Computed values

rev-vdW-DF2 run on outdiffusion of atomic fluorine at the aluminum/cobalt-terminated CoAl(110) surface, the most weakly bound atom of an adsorbed layer of 4.4 F atoms/nm² (3 per cell), with the others left on the surface, from its most stable site 2.15 to 4.3 Å deep to that up to 2.15 Å deep (remark: not checked against measurements; metastable, as a structure with a displaced host atom lies over 1 eV lower; a lower route may have been missed; the saddle leads to a state with a displaced host atom; not the effective barrier, as the route passes a lower minimum that would trap the atom) finished: transition-state energy relative to the initial state, excluding zero-point energy = -0.01 eV
rev-vdW-DF2 run on outward diffusion of Cl at the Si-terminated C49-TiSi2(021) surface, axes a < c < b, 1.2 Cl atoms/nm², from its most stable site up to 2.37 Å deep to that on the surface (remark: not checked against measurements; the real surface would probably be partly covered by its own adatoms; metastable, as a structure with a displaced host atom lies over 1 eV lower; the saddle leads to a state with a displaced host atom; not the effective barrier, as the route passes a lower minimum that would trap the atom) finished: transition-state energy relative to the initial state, excluding zero-point energy = 0.01 eV
rev-vdW-DF2 run on outdiffusion of atomic phosphorus at the cobalt/silicon-terminated CoSi₂(110) surface, 1.2 P atoms/nm², from its most stable site 2.15 to 4.3 Å deep to that up to 2.15 Å deep (remark: not checked against measurements; the saddle leads to a state with a displaced host atom; not the effective barrier, as the route passes a lower minimum that would trap the atom) finished: transition-state energy relative to the initial state, excluding zero-point energy = 0.19 eV
RPBE on rescaled rev-vdW-DF2 geometries run on migration of the N atom deeper into tetragonal WSi₂ at its Si-terminated (112) surface, 1.2 N atoms/nm², from its most stable site up to 2.15 Å deep to that 2.15 to 4.3 Å deep (remark: not checked against measurements; not the effective barrier, as the route passes a lower minimum that would trap the atom) finished: transition-state energy relative to the initial state, excluding zero-point energy = 1.17 eV
RPBE on rescaled rev-vdW-DF2 geometries run on outward C diffusion at Al-terminated θ-CuAl₂(001), 1.4 C atoms/nm², from its most stable site up to 2.15 Å deep to that on the surface (remark: not checked against measurements; a lower minimum on the inner side makes the barrier from there higher; the highest saddle may be that of a move along the surface; not the effective barrier, as the route passes a lower minimum that would trap the atom) finished: transition-state energy relative to the initial state, excluding zero-point energy = 0.60 eV
BEEF-vdW on rescaled rev-vdW-DF2 geometries run on inward diffusion of N at the Al-terminated RuAl(100) surface, the most weakly bound atom of an adsorbed layer of 9.8 N atoms/nm² (7 per cell), with the others left on the surface, from its most stable site up to 2.15 Å deep to that 2.15 to 4.3 Å deep (remark: not checked against measurements; the saddle leads to a state with another adatom moved; not the effective barrier, as the route passes a lower minimum that would trap the atom) finished: transition-state energy relative to the initial state, excluding zero-point energy = 1.72 eV
rev-vdW-DF2 run on oxygen ingress at the (111) face of platinum, the most weakly bound atom of an adsorbed layer of 14.8 O atoms/nm² (7 per cell), with the others left on the surface, from its most stable site on the surface to that up to 2.15 Å deep (remark: not checked against measurements; metastable, as a structure with a displaced host atom lies over 1 eV lower; the saddle leads to a state with a displaced host atom; not the effective barrier, as the route passes a lower minimum that would trap the atom) finished: transition-state energy relative to the initial state, excluding zero-point energy = 0.36 eV
rev-vdW-DF2 run on boron outdiffusion at the molybdenum (100) surface, 1.3 B atoms/nm², from its most stable site 2.15 to 4.3 Å deep to that up to 2.15 Å deep (remark: not checked against measurements; not the effective barrier, as the route passes a lower minimum that would trap the atom) finished: transition-state energy relative to the initial state, excluding zero-point energy = 1.33 eV
BEEF-vdW on rescaled rev-vdW-DF2 geometries run on silicon ingress at the (111) face of palladium, 1.7 Si atoms/nm², from its most stable site on the surface to that 2.15 to 4.3 Å deep (remark: not checked against measurements; the saddle leads to a state with a displaced host atom; not the effective barrier, as the route passes a lower minimum that would trap the atom) finished: transition-state energy relative to the initial state, excluding zero-point energy = 0.46 eV